Relaxed structures from a DFT study of a Si dangling bond (backed by three C) near the interface of nitrided SiO2 on the polar faces of 4H-SiC

They can include metastable forms and reference structures, such as a clean host or a free molecule. Learned potentials proposed many of the starting structures, and made any amorphous part.

A reaction's end (C83H5N14O62Si122, net moment 1 μB), relaxed in r2SCAN:
286
Lattice="11.0972 0 0 -0.4268 11.089 0 -0.4669 -0.38 26.8402" pbc="T T T"
C 7.985 0.703 0.547
C 2.025 2.06 0.712
C 3.285 7.29 0.694
C 0.207 7.95 0.683
C 10.127 2.94 0.795
C 6.341 6.518 0.752
N 5.004 1.381 0.922
C 1.214 5.06 0.862
N 8.373 8.789 0.885
N 5.404 9.569 0.864
N 2.448 10.253 0.939
N 10.542 10.973 0.896
N 7.093 3.61 0.968
N 4.191 4.287 0.97
N 9.249 5.827 1.003
Si 9.728 1.137 1.31
Si 5.026 7.855 1.279
Si 1.992 8.554 1.33
Si 10.044 9.291 1.294
Si 7.102 10.009 1.255
Si 1.575 0.327 1.36
Si 6.679 1.905 1.351
Si 3.756 2.591 1.361
Si 0.762 3.334 1.423
Si 8.775 4.138 1.429
Si 5.84 4.78 1.433
Si 2.943 5.518 1.426
Si 8.048 7.079 1.403
Si 4.137 10.761 1.36
Si -0.16 6.253 1.464
C 1.576 0.382 3.248
C 9.682 1.138 3.212
C 6.708 1.861 3.241
C 4.992 7.777 3.195
C 1.99 8.501 3.227
C 10.124 9.243 3.208
C 7.127 10.032 3.184
C 4.14 10.737 3.247
C 3.711 2.595 3.256
C 0.743 3.338 3.29
C 8.829 4.092 3.296
C 5.854 4.832 3.299
C 2.88 5.568 3.293
C -0.121 6.292 3.315
C 7.978 7.061 3.277
Si 8.836 10.491 3.844
Si 6.274 0.144 3.876
Si 3.285 0.874 3.889
Si 0.298 1.609 3.883
Si 8.405 2.358 3.888
Si 5.424 3.094 3.897
Si 2.451 3.833 3.911
Si 10.545 4.565 3.92
Si 7.555 5.333 3.92
Si 4.581 6.067 3.903
Si 1.589 6.791 3.906
Si 9.688 7.543 3.904
Si 6.697 8.301 3.858
Si 3.708 9.01 3.861
Si 0.72 9.743 3.872
C 6.273 0.144 5.778
C 3.287 0.879 5.784
C 0.298 1.613 5.775
C 8.409 2.357 5.781
C 5.429 3.1 5.786
C 2.445 3.84 5.794
C 10.546 4.575 5.799
C 7.555 5.33 5.8
C 4.577 6.069 5.79
C 1.585 6.796 5.796
C 9.685 7.543 5.79
C 6.692 8.288 5.767
C 3.708 9.009 5.77
C 0.724 9.742 5.77
C 8.834 10.486 5.751
Si 1.578 0.377 6.395
Si 9.687 1.116 6.39
Si 6.704 1.866 6.412
Si 3.724 2.607 6.408
Si 0.733 3.342 6.406
Si 8.831 4.091 6.405
Si 5.849 4.83 6.419
Si 2.873 5.569 6.412
Si -0.131 6.31 6.409
Si 7.976 7.056 6.416
Si 4.992 7.79 6.414
Si 2.005 8.52 6.417
Si 10.114 9.264 6.408
Si 7.126 10.005 6.402
Si 4.138 10.736 6.407
C 1.581 0.374 8.276
C 9.688 1.113 8.27
C 6.703 1.872 8.301
C 3.729 2.612 8.287
C 0.734 3.346 8.286
C 8.825 4.098 8.278
C 5.844 4.83 8.308
C 2.874 5.571 8.291
C -0.137 6.317 8.287
C 7.977 7.053 8.31
C 4.99 7.786 8.307
C 2.002 8.521 8.316
C 10.115 9.269 8.303
C 7.125 10.003 8.296
C 4.136 10.737 8.305
Si -0.12 -0.097 8.932
Si 7.984 0.64 8.929
Si 4.994 1.377 8.935
Si 2.031 2.088 8.886
Si 10.091 2.848 8.865
Si 7.127 3.602 8.934
Si 4.141 4.337 8.947
Si 1.161 5.105 8.89
Si 9.263 5.815 8.934
Si 6.269 6.555 8.946
Si 0.288 8.031 8.949
Si 8.409 8.78 8.938
Si 5.417 9.506 8.939
Si 2.427 10.245 8.95
Si 3.283 7.288 8.951
C 2.041 2.079 10.748
C 10.085 2.848 10.714
C -0.113 -0.087 10.84
C 7.986 0.648 10.825
C 4.989 1.38 10.831
C 7.134 3.609 10.828
C 1.163 5.119 10.752
C 9.265 5.815 10.84
C 6.27 6.555 10.845
C 8.41 8.788 10.835
C 5.411 9.5 10.837
C 4.142 4.34 10.856
C 3.272 7.283 10.856
C 0.275 8.029 10.86
C 2.42 10.241 10.863
Si 0.73 3.347 11.154
Si 9.707 1.157 11.436
Si 6.697 1.885 11.441
Si 8.86 4.074 11.44
Si 7.117 10.015 11.446
Si 1.586 0.406 11.501
Si 3.7 2.613 11.466
Si 5.859 4.829 11.487
Si 2.844 5.555 11.497
Si -0.124 6.287 11.491
Si 7.983 7.06 11.452
Si 4.976 7.768 11.483
Si 1.98 8.508 11.486
Si 10.114 9.29 11.479
Si 4.137 10.741 11.457
C 0.736 3.343 12.879
C 9.724 1.185 13.336
C 6.681 1.894 13.313
C 8.895 4.064 13.349
C 7.986 7.081 13.331
C 7.11 10.024 13.329
C 4.132 10.732 13.349
C 3.683 2.623 13.379
C 5.901 4.824 13.402
C 2.837 5.526 13.427
C -0.129 6.266 13.45
C 4.952 7.758 13.393
C 1.959 8.503 13.375
C 10.107 9.321 13.396
C 1.587 0.429 13.495
Si 6.255 0.171 13.941
Si 0.358 1.855 13.902
Si 8.404 2.375 13.925
Si 2.215 3.763 13.895
Si -0.381 4.393 13.9
Si 3.673 9.005 13.91
Si 8.801 10.569 13.94
Si 3.328 0.902 14.01
Si 5.416 3.13 13.999
Si 7.649 5.345 13.956
Si 9.675 7.59 13.968
Si 6.669 8.29 13.956
Si 4.59 5.984 14.105
Si 1.576 6.742 14.083
Si 0.712 9.759 14.074
C 0.731 3.313 15.199
H 6.188 6.687 15.22
O 3.505 8.953 15.549
O 3.633 0.963 15.638
O 8.387 2.2 15.569
O 8.078 5.366 15.552
O 8.551 10.744 15.583
N 6.3 0.408 15.693
O 4.354 5.577 15.724
N 9.524 7.76 15.693
N 6.532 8.318 15.692
N 5.374 3.09 15.767
N 0.742 9.447 15.83
N 1.649 6.823 15.867
H 5.644 8.559 16.116
Si 7.921 0.764 16.193
Si 5.053 1.455 16.301
H 0.712 3.287 16.288
Si 2.144 8.461 16.296
H 7.318 8.504 16.298
Si 9.053 6.279 16.451
Si 4.968 4.467 16.747
O 10.428 5.435 16.745
Si -0.601 8.77 16.712
Si 0.668 6.269 17.198
O 6.104 5.196 17.668
O 0.069 7.695 17.744
O 7.919 0.859 17.776
O 8.259 6.734 17.758
O 2.617 8.459 17.823
O 9.737 9.661 17.837
O 4.903 1.485 17.921
O 3.921 3.902 17.881
Si 6.893 6.325 18.509
O 1.215 5.667 18.623
O 6.007 7.679 18.687
O 0.31 0.602 18.812
Si 4.006 2.554 18.782
O 2.519 1.972 19.003
Si 10.017 10.445 19.222
Si 7.635 0.384 19.285
O 6.05 10.327 19.334
Si 2.494 8.847 19.375
O 2.113 10.415 19.434
Si 1.728 0.718 19.593
O 9.02 -0.235 19.8
Si 5.566 8.821 19.754
O 7.444 5.766 19.916
Si 0.705 6.371 20.034
O 3.978 8.741 19.995
O 7.423 1.733 20.145
O 10.16 6.201 20.11
O 1.455 7.832 20.105
O 4.649 2.774 20.237
O -0.378 9.778 20.562
Si 8.817 5.51 20.744
O 8.946 3.884 20.881
O 1.381 0.852 21.184
O 6.249 8.424 21.155
Si 7.936 2.7 21.354
O 1.204 5.643 21.396
Si 5.146 2.599 21.76
Si 0.199 10.643 21.836
O 6.565 3.372 21.923
O 5.457 1.056 22.165
O 8.568 6.152 22.198
O 7.58 10.424 22.161
O 8.673 1.822 22.502
Si 6.606 9.195 22.515
O 10.515 -0.007 22.789
O 3.999 3.105 22.763
O 1.266 9.886 22.795
Si 8.967 0.31 23.009
Si 1.302 5.773 23
O 5.302 9.789 23.255
O 2.351 6.918 23.443
Si 5.28 0.221 23.54
O 1.844 4.365 23.55
Si 7.733 6.606 23.485
O 7.347 8.163 23.468
O 6.397 5.705 23.656
O -0.094 6.115 23.73
O 3.715 0.218 23.859
Si 3.195 3.653 24.043
Si 2.035 10.349 24.154
O 8.612 -0.004 24.575
O 4.592 7.314 24.691
O 6.133 0.852 24.785
O 4.208 4.675 24.782
Si 5.302 5.86 24.826
O 8.639 6.515 24.798
Si 2.995 7.52 24.789
O 2.576 9.055 24.932
O 1.504 0.126 25.118
O 2.652 2.525 25.07
Si 10.13 6.042 25.092
O -0.055 2.15 25.203
O 8.269 2.357 25.342
Si 7.597 0.857 25.517
O 9.985 4.46 25.457
Si 1.423 1.647 25.677
Si 9.733 2.903 25.817
O 2.528 6.697 26.116
O -0.29 7.143 26.113
O 6.138 5.866 26.203
H 0.793 4.687 26.613

A reaction's end (C83H5N14O62Si122, net moment 1 μB), relaxed in r2SCAN:
286
Lattice="11.0972 0 0 -0.4268 11.089 0 -0.4669 -0.38 26.8402" pbc="T T T"
C 7.984 0.7 0.542
C 2.025 2.059 0.712
C 3.288 7.29 0.697
C 0.21 7.949 0.69
C 10.128 2.941 0.795
C 6.34 6.518 0.758
N 5.004 1.38 0.921
C 1.214 5.059 0.863
N 8.373 8.788 0.887
N 5.403 9.567 0.864
N 2.448 10.25 0.94
N 10.541 10.972 0.897
N 7.092 3.609 0.967
N 4.191 4.287 0.972
N 9.25 5.825 1.004
Si 9.726 1.138 1.31
Si 5.026 7.856 1.284
Si 1.994 8.551 1.335
Si 10.045 9.289 1.296
Si 7.1 10.009 1.254
Si 1.575 0.325 1.363
Si 6.681 1.903 1.352
Si 3.756 2.589 1.363
Si 0.762 3.333 1.424
Si 8.775 4.135 1.432
Si 5.841 4.778 1.436
Si 2.942 5.517 1.428
Si 8.049 7.078 1.406
Si 4.138 10.759 1.363
Si -0.158 6.251 1.47
C 1.576 0.381 3.25
C 9.68 1.135 3.213
C 6.708 1.859 3.243
C 4.992 7.775 3.199
C 1.99 8.499 3.231
C 10.124 9.239 3.21
C 7.127 10.031 3.184
C 4.141 10.735 3.25
C 3.71 2.593 3.258
C 0.743 3.335 3.292
C 8.829 4.089 3.299
C 5.854 4.83 3.301
C 2.88 5.566 3.294
C -0.121 6.289 3.319
C 7.978 7.058 3.279
Si 8.837 10.488 3.845
Si 6.274 0.142 3.875
Si 3.285 0.871 3.889
Si 0.297 1.605 3.884
Si 8.405 2.355 3.886
Si 5.423 3.091 3.898
Si 2.452 3.83 3.911
Si 10.544 4.563 3.921
Si 7.556 5.33 3.92
Si 4.581 6.064 3.904
Si 1.589 6.788 3.906
Si 9.688 7.54 3.905
Si 6.699 8.299 3.858
Si 3.708 9.008 3.862
Si 0.719 9.741 3.873
C 6.274 0.139 5.779
C 3.287 0.875 5.786
C 0.298 1.609 5.777
C 8.411 2.352 5.783
C 5.429 3.095 5.788
C 2.445 3.835 5.796
C 10.546 4.57 5.802
C 7.555 5.325 5.804
C 4.577 6.064 5.793
C 1.585 6.791 5.799
C 9.687 7.538 5.794
C 6.693 8.283 5.769
C 3.709 9.005 5.772
C 0.725 9.738 5.773
C 8.835 10.482 5.753
Si 1.578 0.372 6.396
Si 9.689 1.112 6.391
Si 6.705 1.861 6.411
Si 3.724 2.602 6.409
Si 0.733 3.337 6.405
Si 8.832 4.086 6.406
Si 5.849 4.825 6.418
Si 2.873 5.563 6.413
Si -0.13 6.305 6.41
Si 7.977 7.051 6.415
Si 4.993 7.785 6.412
Si 2.005 8.514 6.416
Si 10.115 9.261 6.408
Si 7.128 9.999 6.399
Si 4.139 10.731 6.407
C 1.58 0.37 8.281
C 9.687 1.109 8.276
C 6.702 1.867 8.304
C 3.728 2.607 8.291
C 0.732 3.341 8.29
C 8.825 4.093 8.284
C 5.844 4.825 8.311
C 2.873 5.565 8.297
C -0.137 6.311 8.293
C 7.978 7.049 8.314
C 4.989 7.781 8.309
C 2.001 8.515 8.318
C 10.115 9.265 8.307
C 7.124 9.998 8.299
C 4.136 10.731 8.308
Si -0.12 -0.101 8.936
Si 7.982 0.633 8.928
Si 4.994 1.371 8.935
Si 2.028 2.085 8.89
Si 10.093 2.843 8.871
Si 7.128 3.597 8.933
Si 4.14 4.331 8.947
Si 1.159 5.097 8.897
Si 9.263 5.811 8.935
Si 6.269 6.551 8.939
Si 8.409 8.777 8.936
Si 5.416 9.501 8.938
Si 2.425 10.239 8.95
Si 3.283 7.284 8.951
Si 0.288 8.027 8.95
C 10.085 2.846 10.726
C -0.114 -0.089 10.849
C 7.983 0.64 10.829
C 4.989 1.373 10.832
C 2.036 2.078 10.755
C 7.134 3.605 10.831
C 1.158 5.111 10.766
C 9.265 5.811 10.849
C 6.27 6.553 10.844
C 8.409 8.786 10.84
C 5.408 9.493 10.845
C 4.142 4.333 10.862
C 3.273 7.275 10.862
C 0.274 8.026 10.864
C 2.417 10.232 10.863
Si 0.728 3.34 11.173
Si 9.701 1.156 11.44
Si 6.697 1.88 11.436
Si 8.861 4.067 11.445
Si 7.984 7.056 11.439
Si 7.114 10.013 11.436
Si 1.592 0.404 11.508
Si 3.695 2.601 11.466
Si 5.86 4.825 11.474
Si 2.837 5.546 11.495
Si -0.121 6.285 11.498
Si 4.973 7.76 11.471
Si 1.979 8.501 11.486
Si 10.116 9.287 11.479
Si 4.129 10.735 11.457
C 0.73 3.327 12.902
C 9.715 1.179 13.343
C 6.677 1.893 13.313
C 7.98 7.075 13.337
C 7.105 10.021 13.342
C 3.682 2.615 13.378
C 8.897 4.061 13.371
C 5.901 4.833 13.398
C 2.823 5.507 13.44
C 4.96 7.727 13.414
C 1.958 8.491 13.383
C 10.107 9.317 13.404
C 4.132 10.717 13.356
C 1.589 0.421 13.499
C -0.135 6.259 13.462
Si 6.24 0.181 13.931
Si 0.352 1.83 13.936
Si 8.401 2.367 13.917
Si 2.213 3.737 13.919
Si -0.377 4.384 13.921
Si 7.655 5.327 13.936
Si 6.671 8.288 13.873
Si 3.667 8.994 13.913
Si 8.81 10.569 13.949
Si 3.325 0.894 13.999
Si 5.409 3.129 13.986
Si 9.679 7.59 13.969
Si 4.548 5.957 14.05
Si 1.565 6.735 14.085
Si 0.714 9.758 14.08
C 0.731 3.298 15.226
O 3.629 0.964 15.637
O 8.375 2.207 15.568
O 7.945 5.466 15.561
O 3.517 8.924 15.556
O 8.514 10.726 15.593
N 6.292 0.392 15.702
O 4.615 5.727 15.718
N 9.49 7.777 15.7
N 6.518 8.43 15.744
N 5.374 3.107 15.756
N 0.751 9.423 15.836
N 1.649 6.792 15.877
H 6.042 9.313 15.984
Si 7.917 0.781 16.197
H 5.956 7.68 16.152
H 7.437 8.447 16.196
Si 5.04 1.469 16.295
H 0.716 3.273 16.316
Si 2.151 8.433 16.299
Si 9.017 6.291 16.453
Si 5.021 4.495 16.739
O 10.381 5.434 16.737
Si -0.597 8.768 16.718
Si 0.643 6.249 17.198
O 6.135 5.162 17.735
O 0.05 7.677 17.743
O 7.911 0.875 17.778
O 3.92 3.94 17.835
O 8.226 6.765 17.761
O 2.624 8.428 17.827
O 9.748 9.668 17.837
O 4.904 1.52 17.914
O 1.188 5.651 18.625
Si 6.895 6.32 18.561
O 5.979 7.664 18.685
O 0.304 0.624 18.807
Si 3.998 2.597 18.76
O 2.518 1.992 18.973
Si 10.021 10.461 19.221
Si 7.631 0.389 19.285
O 6.051 10.322 19.307
Si 2.487 8.851 19.368
O 2.104 10.421 19.387
Si 1.733 0.733 19.571
O 9.017 -0.231 19.789
Si 5.556 8.826 19.754
O 7.456 5.798 19.964
Si 0.701 6.37 20.04
O 3.969 8.76 20.001
O 7.413 1.734 20.145
O 10.157 6.207 20.122
O 1.449 7.833 20.097
O 4.636 2.819 20.217
O -0.37 9.797 20.557
Si 8.832 5.51 20.78
O 8.942 3.882 20.88
O 6.259 8.43 21.14
O 1.408 0.86 21.165
Si 7.923 2.704 21.356
O 1.203 5.648 21.401
Si 5.13 2.619 21.743
Si 0.212 10.664 21.83
O 6.552 3.387 21.907
O 5.443 1.074 22.14
O 8.591 6.138 22.235
O 7.602 10.418 22.15
O 8.653 1.824 22.503
Si 6.615 9.198 22.506
O 3.982 3.119 22.746
O 10.525 0.031 22.77
O 1.27 9.899 22.789
Si 8.971 0.316 23.008
Si 1.297 5.782 23.009
O 5.306 9.804 23.223
O 2.346 6.928 23.442
Si 5.283 0.234 23.52
Si 7.738 6.606 23.508
O 7.343 8.159 23.458
O 1.836 4.373 23.555
O 6.406 5.699 23.664
O -0.099 6.125 23.733
O 3.72 0.227 23.844
Si 3.188 3.657 24.042
Si 2.042 10.358 24.151
O 8.618 -0.007 24.568
O 4.595 7.314 24.67
O 6.145 0.857 24.761
O 4.209 4.674 24.774
Si 5.302 5.859 24.827
O 8.641 6.535 24.822
Si 3 7.526 24.787
O 2.59 9.064 24.921
O 1.508 0.13 25.111
O 2.652 2.525 25.062
Si 10.131 6.046 25.103
O -0.054 2.152 25.199
O 8.274 2.354 25.337
O 9.981 4.461 25.449
Si 7.602 0.855 25.515
Si 1.423 1.649 25.68
Si 9.735 2.904 25.82
O 2.538 6.705 26.114
O -0.279 7.142 26.118
O 6.131 5.872 26.204
H 0.792 4.685 26.613

A reaction's end (C83H5N14O62Si122, net moment 1 μB), relaxed in r2SCAN:
286
Lattice="11.0972 0 0 -0.4268 11.089 0 -0.4669 -0.38 26.8402" pbc="T T T"
C 7.984 0.702 0.545
C 2.026 2.059 0.713
C 3.285 7.289 0.695
C 0.207 7.949 0.687
C 10.128 2.94 0.796
C 6.34 6.516 0.754
N 5.004 1.378 0.923
C 1.214 5.059 0.863
N 8.373 8.787 0.886
N 5.404 9.566 0.865
N 2.448 10.25 0.94
N 10.542 10.971 0.897
N 7.093 3.608 0.97
N 4.192 4.285 0.971
N 9.249 5.825 1.005
Si 9.728 1.135 1.309
Si 5.026 7.853 1.281
Si 1.993 8.552 1.333
Si 10.045 9.289 1.296
Si 7.102 10.007 1.255
Si 1.575 0.325 1.361
Si 6.679 1.903 1.351
Si 3.756 2.589 1.362
Si 0.763 3.333 1.425
Si 8.775 4.136 1.431
Si 5.841 4.777 1.435
Si 2.943 5.515 1.426
Si 8.048 7.077 1.404
Si 4.138 10.758 1.361
Si -0.159 6.25 1.466
C 1.577 0.378 3.249
C 9.682 1.134 3.212
C 6.709 1.857 3.242
C 4.992 7.773 3.197
C 1.991 8.498 3.229
C 10.124 9.239 3.209
C 7.128 10.029 3.184
C 4.141 10.734 3.248
C 3.711 2.592 3.258
C 0.744 3.334 3.291
C 8.83 4.088 3.297
C 5.855 4.829 3.3
C 2.881 5.564 3.293
C -0.12 6.288 3.316
C 7.979 7.057 3.278
Si 8.836 10.487 3.845
Si 6.275 0.14 3.878
Si 3.286 0.87 3.891
Si 0.299 1.605 3.884
Si 8.406 2.353 3.889
Si 5.425 3.09 3.898
Si 2.452 3.829 3.912
Si 10.546 4.561 3.922
Si 7.556 5.329 3.921
Si 4.582 6.063 3.904
Si 1.59 6.787 3.907
Si 9.689 7.539 3.905
Si 6.698 8.298 3.859
Si 3.709 9.006 3.863
Si 0.72 9.739 3.873
C 6.275 0.138 5.779
C 3.289 0.874 5.785
C 0.299 1.607 5.776
C 8.411 2.351 5.782
C 5.431 3.094 5.787
C 2.446 3.834 5.795
C 10.547 4.569 5.8
C 7.556 5.325 5.801
C 4.579 6.064 5.791
C 1.586 6.791 5.797
C 9.687 7.537 5.791
C 6.694 8.283 5.768
C 3.71 9.004 5.771
C 0.725 9.736 5.772
C 8.835 10.48 5.752
Si 1.58 0.37 6.396
Si 9.688 1.11 6.391
Si 6.705 1.86 6.414
Si 3.726 2.601 6.409
Si 0.735 3.335 6.406
Si 8.832 4.085 6.405
Si 5.851 4.825 6.419
Si 2.875 5.563 6.414
Si -0.129 6.304 6.409
Si 7.977 7.051 6.417
Si 4.993 7.785 6.415
Si 2.006 8.514 6.42
Si 10.116 9.259 6.41
Si 7.127 9.999 6.404
Si 4.14 10.73 6.41
C 1.582 0.366 8.278
C 9.688 1.105 8.271
C 6.705 1.864 8.304
C 3.732 2.605 8.288
C 0.735 3.338 8.287
C 8.826 4.091 8.278
C 5.847 4.823 8.308
C 2.877 5.564 8.293
C -0.134 6.31 8.286
C 7.979 7.047 8.31
C 4.992 7.779 8.308
C 2.005 8.513 8.319
C 10.117 9.261 8.305
C 7.126 9.996 8.3
C 4.138 10.729 8.308
Si -0.119 -0.104 8.934
Si 7.985 0.631 8.933
Si 4.996 1.368 8.937
Si 2.033 2.08 8.886
Si 10.092 2.839 8.866
Si 7.129 3.595 8.934
Si 4.144 4.329 8.947
Si 1.162 5.096 8.889
Si 9.265 5.809 8.932
Si 6.271 6.549 8.945
Si 0.291 8.024 8.95
Si 8.41 8.774 8.943
Si 5.419 9.497 8.945
Si 3.287 7.281 8.956
Si 2.429 10.237 8.953
C 2.044 2.07 10.748
C 10.085 2.837 10.715
C -0.111 -0.095 10.841
C 7.986 0.638 10.829
C 4.991 1.369 10.834
C 7.136 3.601 10.829
C 1.164 5.107 10.751
C 9.269 5.807 10.836
C 6.273 6.548 10.841
C 8.411 8.782 10.84
C 5.411 9.487 10.845
C 4.147 4.33 10.857
C 3.279 7.273 10.863
C 0.278 8.02 10.86
C 2.422 10.232 10.867
Si 0.731 3.335 11.153
Si 9.706 1.146 11.443
Si 6.698 1.877 11.443
Si 8.865 4.067 11.434
Si 1.588 0.396 11.503
Si 3.703 2.602 11.464
Si 5.865 4.826 11.483
Si 2.844 5.543 11.489
Si -0.121 6.277 11.486
Si 7.983 7.051 11.451
Si 4.987 7.755 11.501
Si 1.984 8.497 11.489
Si 10.116 9.284 11.479
Si 7.113 10.005 11.459
Si 4.139 10.73 11.465
C 0.735 3.326 12.878
C 9.721 1.168 13.343
C 6.68 1.894 13.313
C 8.903 4.052 13.347
C 7.992 7.054 13.321
C 7.09 10.03 13.337
C 3.686 2.613 13.375
C 5.904 4.836 13.403
C 2.826 5.504 13.426
C -0.122 6.25 13.446
C 4.973 7.729 13.412
C 1.967 8.488 13.378
C 10.118 9.311 13.392
C 4.132 10.719 13.358
C 1.589 0.418 13.499
Si 0.352 1.838 13.903
Si 8.405 2.367 13.922
Si 2.212 3.738 13.893
Si -0.375 4.379 13.898
Si 7.666 5.328 13.934
Si 9.682 7.572 13.943
Si 3.689 8.985 13.92
Si 6.251 0.172 13.95
Si 3.33 0.892 14.013
Si 5.419 3.135 13.994
Si 6.707 8.289 14.049
Si 8.786 10.543 13.962
Si 4.554 5.973 14.056
Si 1.573 6.731 14.082
Si 0.719 9.747 14.073
H 8.305 8.742 14.97
C 0.733 3.301 15.198
O 8.003 5.398 15.548
O 3.632 0.972 15.642
O 8.377 2.239 15.569
O 3.492 8.941 15.553
O 8.568 10.805 15.606
N 6.301 0.436 15.698
O 4.51 5.674 15.699
N 9.547 7.742 15.694
N 6.389 8.164 15.736
N 5.364 3.114 15.758
N 0.747 9.431 15.833
N 1.642 6.797 15.869
H 5.429 8.188 16.052
Si 7.915 0.806 16.202
Si 5.05 1.477 16.3
H 0.716 3.276 16.288
Si 2.142 8.437 16.299
H 6.991 8.57 16.434
Si 9.008 6.271 16.452
Si 4.997 4.504 16.733
O 10.393 5.43 16.726
Si -0.586 8.771 16.727
Si 0.644 6.249 17.193
O 6.117 5.184 17.708
O 0.061 7.679 17.746
O 7.908 0.905 17.785
O 3.911 3.941 17.845
O 8.259 6.741 17.776
O 2.616 8.424 17.826
O 9.748 9.665 17.839
O 4.904 1.525 17.92
Si 6.887 6.341 18.524
O 1.187 5.651 18.622
O 5.993 7.688 18.696
O 0.296 0.627 18.81
Si 3.996 2.597 18.762
O 2.516 1.989 18.976
Si 10.012 10.464 19.221
Si 7.623 0.403 19.284
O 6.04 10.344 19.327
Si 2.486 8.85 19.366
O 2.092 10.417 19.386
Si 1.729 0.733 19.569
O 9.009 -0.227 19.787
Si 5.555 8.84 19.754
O 7.436 5.799 19.939
Si 0.695 6.373 20.034
O 3.966 8.767 19.999
O 10.152 6.213 20.118
O 1.447 7.834 20.099
O 7.411 1.742 20.157
O 4.628 2.816 20.225
O -0.382 9.8 20.561
Si 8.81 5.525 20.756
O 8.932 3.898 20.884
O 1.406 0.86 21.166
O 6.244 8.446 21.153
Si 7.92 2.717 21.36
O 1.199 5.648 21.397
Si 5.127 2.621 21.747
Si 0.205 10.667 21.829
O 6.547 3.389 21.92
O 5.437 1.075 22.152
O 8.573 6.161 22.214
O 7.594 10.434 22.159
O 8.656 1.841 22.511
Si 6.61 9.211 22.513
O 10.523 0.037 22.776
O 3.98 3.12 22.755
O 1.263 9.902 22.792
Si 8.97 0.329 23.008
Si 1.294 5.781 23.001
O 5.307 9.811 23.249
O 2.347 6.923 23.443
Si 5.277 0.241 23.532
Si 7.73 6.619 23.494
O 7.341 8.174 23.468
O 1.83 4.374 23.558
O 6.396 5.714 23.659
O -0.101 6.128 23.73
O 3.715 0.228 23.862
Si 3.185 3.662 24.043
Si 2.034 10.358 24.153
O 8.618 0.007 24.572
O 4.59 7.321 24.691
O 6.137 0.869 24.774
O 4.203 4.681 24.779
Si 5.298 5.866 24.826
O 8.635 6.53 24.809
Si 2.992 7.526 24.789
O 2.573 9.061 24.927
O 1.502 0.131 25.118
O 2.65 2.532 25.07
Si 10.126 6.049 25.094
O -0.055 2.157 25.204
O 8.268 2.366 25.346
Si 7.597 0.865 25.514
O 9.982 4.466 25.457
Si 1.422 1.651 25.679
Si 9.733 2.909 25.819
O 2.527 6.703 26.117
O -0.288 7.145 26.116
O 6.133 5.867 26.203
H 0.792 4.685 26.613
